Calculated properties

formula & system & method & remark & C44 [GPa] & C55 [GPa] & C66 [GPa] \\
\hline
polar orthorhombic (Pca21) Hf0.5Zr0.5O2 with Y on 6.25% of the cation sites, compensating vacancies on 1.56% of the O sites and uncompensated vacancies on 1.56% of the O sites & stress-free, one quasi-random Hf15Zr15Y2O62 cell, single domain, axis 1 the long one and 3 along the polarization as counted from fluorite & HSE06 & not checked against measurements & 86 & 73 & 112 \\
Pca2₁ HfO2 with 3.12% Te on the cation sites & zero external stress, one Hf31TeO64 SQS supercell, one domain, index 1 for the long axis and 3 for the polar axis, pointing along P relative to fluorite & PBEsol & not checked against measurements & 91 & 92 & 130 \\
Pca2₁ HfO2 with 6.25% Ti on the cation sites & (111)-oriented film, ε = -1% (biaxial), one Hf30Ti2O64 special quasirandom structure, monodomain, x1 along the long cell axis, x3 along P referenced to fluorite & r2SCAN+rVV10 & not checked against measurements & 98 & 102 & 145 \\
polar o-ZrO2 with 3.12% of the cations replaced by Sr and 1.56% of the O sites left vacant as compensation & (001)-oriented film, ε = -1% (biaxial), one Zr31SrO63 special quasirandom structure, monodomain, x1 along the long cell axis, x3 along P referenced to fluorite & r²SCAN & not checked against measurements & 85 & 82 & 118 \\
polar orthorhombic (Pca21) Hf0.5Zr0.5O2 with Ga on 12.5% of the cation sites and compensating vacancies on 3.12% of the O sites & (111) film at +2% biaxial strain, one quasi-random Hf14Zr14Ga4O62 cell, single domain, axis 1 the long one and 3 along the polarization as counted from fluorite & LDA & not checked against measurements; the polar phase is strongly distorted & 60 & 48 & 61 \\
Gd- and F-doped o-Hf0.5Zr0.5O2 (Pca2₁), Gd on 3.12% of cation sites and F on 1.56% of anion sites & zero external stress, one Zr16Hf15GdO63F SQS supercell, one domain, index 1 for the long axis and 3 for the polar axis, pointing along P relative to fluorite & HSE06 & not checked against measurements & 92 & 84 & 124 \\
ZrO2 in space group Pca2₁ (No. 29) & (011) thin film under +2% epitaxial strain, equal biaxial, single-domain, Cartesian 1 along the longest lattice vector, 3 along +P with fluorite as the zero of polarization & r2SCAN+rVV10 & not checked against measurements & 84 & 71 & 111 \\
polar o-HfO2 with 6.25% of the cations replaced by Ca and 3.12% of the O sites left vacant as compensation & (111)-oriented film, ε = -2% (biaxial), one Hf30Ca2O62 special quasirandom structure, monodomain, x1 along the long cell axis, x3 along P referenced to fluorite & r²SCAN & not checked against measurements & 91 & 82 & 117 \\
Al- and F-doped o-Hf0.5Zr0.5O2 (Pca2₁), Al on 3.12% of cation sites and F on 1.56% of anion sites & zero external stress, one Zr16Hf15AlO63F SQS supercell, one domain, index 1 for the long axis and 3 for the polar axis, pointing along P relative to fluorite & HSE06 & not checked against measurements & 90 & 79 & 119 \\
polar o-ZrO2 with 3.12% of the cations replaced by Mg and 1.56% of the O sites left vacant as compensation & (111)-oriented film, ε = -3% (biaxial), one Zr31MgO63 special quasirandom structure, monodomain, x1 along the long cell axis, x3 along P referenced to fluorite & r2SCAN+rVV10 & not checked against measurements & 84 & 90 & 123 \\
polar orthorhombic (Pca2_1) Hf0.5Zr0.5O2, Si on 6.25% of cation sites, uncompensated O vacancies on 1.56% of O sites & zero external stress, one Hf15Zr15Si2O63 SQS supercell, one domain, index 1 for the long axis and 3 for the polar axis, pointing along P relative to fluorite & r²SCAN & not checked against measurements; the polar phase is strongly distorted & 77 & 20 & 87 \\
polar o-ZrO2 with 3.12% of the cations replaced by Ba and 1.56% of the O sites left vacant as compensation & (111)-oriented film, ε = -1% (biaxial), one Zr31BaO63 special quasirandom structure, monodomain, x1 along the long cell axis, x3 along P referenced to fluorite & PBEsol & not checked against measurements & 81 & 83 & 112 \\
polar orthorhombic (Pca2_1) HfO2, Si on 3.12% of cation sites, uncompensated O vacancies on 1.56% of O sites & zero external stress, one Hf31SiO63 SQS supercell, one domain, index 1 for the long axis and 3 for the polar axis, pointing along P relative to fluorite & HSE06 & not checked against measurements & 92 & 80 & 117 \\
polar o-Hf0.25Zr0.75O2 with 3.12% of the cations replaced by Ca and 1.56% of the O sites left vacant as compensation & zero external stress, one Zr24Hf7CaO63 SQS supercell, one domain, index 1 for the long axis and 3 for the polar axis, pointing along P relative to fluorite & r²SCAN & not checked against measurements & 83 & 77 & 112 \\
polar o-ZrO2 with 9.38% of the cations replaced by Sr and 4.69% of the O sites left vacant as compensation & zero external stress, one Zr29Sr3O61 SQS supercell, one domain, index 1 for the long axis and 3 for the polar axis, pointing along P relative to fluorite & r2SCAN+rVV10 & not checked against measurements & 66 & 54 & 78 \\
ZrO2, polar orthorhombic Pca21 structure, O sublattice 1.56% vacant with no charge compensation & film orientation: (111), biaxial strain: 0%, cell: Zr32O63, single domain, long axis: 1, polarization direction (fluorite reference): 3 & LDA & not checked against measurements & 86 & 94 & 131 \\
polar orthorhombic (Pca21) HfO2 with Ca on 3.12% of the cation sites and compensating vacancies on 1.56% of the O sites & (001) film at -1% biaxial strain, one quasi-random Hf31CaO63 cell, single domain, axis 1 the long one and 3 along the polarization as counted from fluorite & r2SCAN+rVV10 & not checked against measurements & 96 & 96 & 137 \\
polar o-HfO2 with 12.5% of the cations replaced by Y and 3.12% of the O sites left vacant as compensation & (001)-oriented film, ε = 0% (biaxial), one Hf28Y4O62 special quasirandom structure, monodomain, x1 along the long cell axis, x3 along P referenced to fluorite & PBEsol & not checked against measurements & 75 & 59 & 101 \\
polar orthorhombic (Pca21) Hf0.75Zr0.25O2 with uncompensated vacancies on 3.12% of the O sites & stress-free, one quasi-random Hf24Zr8O62 cell, single domain, axis 1 the long one and 3 along the polarization as counted from fluorite & r²SCAN & not checked against measurements & 93 & 89 & 131 \\
polar o-Hf0.5Zr0.5O2 co-doped on the cation sublattice with Sc (6.25%) and Ta (6.25%) & zero external stress, one Hf14Zr14Sc2Ta2O64 SQS supercell, one domain, index 1 for the long axis and 3 for the polar axis, pointing along P relative to fluorite & PBEsol & not checked against measurements & 85 & 87 & 125 \\
polar o-HfO2 with 3.12% of the cations replaced by Be and 1.56% of the O sites left vacant as compensation & (001)-oriented film, ε = +2% (biaxial), one Hf31BeO63 special quasirandom structure, monodomain, x1 along the long cell axis, x3 along P referenced to fluorite & PBEsol & not checked against measurements & 80 & 58 & 99 \\
polar orthorhombic (Pca21) Hf0.5Zr0.5O2 with Gd on 18.8% of the cation sites and compensating vacancies on 4.69% of the O sites & stress-free, one quasi-random Hf13Zr13Gd6O61 cell, single domain, axis 1 the long one and 3 along the polarization as counted from fluorite & r²SCAN & not checked against measurements; the polar phase is strongly distorted; a more distorted form of the stress-free polar phase is lower & 60 & 64 & 78 \\
Pca2₁ Hf0.5Zr0.5O2 with 6.25% Si on the cation sites & (001)-oriented film, ε = -3% (biaxial), one Hf15Zr15Si2O64 special quasirandom structure, monodomain, x1 along the long cell axis, x3 along P referenced to fluorite & r2SCAN+rVV10 & not checked against measurements & 93 & 102 & 140 \\
polar o-HfO2 co-doped on the cation sublattice with Al (6.25%) and Ta (6.25%) & (001)-oriented film, ε = -2% (biaxial), one Hf28Al2Ta2O64 special quasirandom structure, monodomain, x1 along the long cell axis, x3 along P referenced to fluorite & r2SCAN+rVV10 & not checked against measurements & 99 & 102 & 139 \\